{"formula": "single Rh adatom at an A-type step on Rh(111) with 50% Ta in the edge row, at every other site", "xc": "transition-state theory on r²SCAN+rVV10 with PBEsol's prefactor", "remark": "this method missed its lab check on barriers; the slab's magnetism may be an artefact; the added element's arrangement is assumed", "hop frequency per pathway on the terrace at 25 °C [s⁻¹]": 5.5e+08, "hop frequency per pathway on the terrace at 100 °C [s⁻¹]": 2.9e+09, "hop frequency per pathway on the terrace at 250 °C [s⁻¹]": 2e+10, "hop frequency per pathway on the terrace at 400 °C [s⁻¹]": 5.6e+10}
{"formula": "isolated Mn atom adsorbed at the B-type ledge of Cu(111) (triangular microfacet geometry)", "xc": "transition-state theory on PBEsol with r²SCAN+rVV10's prefactor", "remark": "the same calculation in r2SCAN+rVV10 missed its lab check on barriers; only a scale, as the barrier is under 3 kT", "hop frequency per pathway on the terrace at 25 °C [s⁻¹]": 4.9e+11, "hop frequency per pathway on the terrace at 100 °C [s⁻¹]": 6.2e+11, "hop frequency per pathway on the terrace at 250 °C [s⁻¹]": 8.1e+11, "hop frequency per pathway on the terrace at 400 °C [s⁻¹]": 9.4e+11}